DFT results

lead bismuth selenide Pb7Bi4Se13 (space group P-1), neutral selenium-on-bismuth antisite defect (Se_Bi) (site 1 of 2), pure-element reservoirs, 48-atom supercell / r²SCAN+rVV10 (remark: doubtful: it includes the strain energy of another functional's geometry) / formation energy E_f: 1.98 eV
ordered GaAs0.375Sb0.625 (space group Pm), neutral gallium vacancy (V_Ga) (site 3 of 8), pure-element reservoirs, 32-atom supercell / DFT-PBEsol / formation energy E_f: 2.77 eV
Ge2Bi2STe4 (space group R3m), neutral sulfur-on-tellurium antisite defect (S_Te) (next to 3 Bi), pure-element reservoirs, 36-atom supercell / DFT-HSE06 (remark: doubtful: it includes the strain energy of another functional's geometry) / formation energy E_f: -0.02 eV
YScSe2 (space group P4/mmm), neutral Se-on-Sc antisite, 32-atom cell, from the pure elements / MACE-MPA-0 (machine-learned potential) / formation energy E_f: 0.94 eV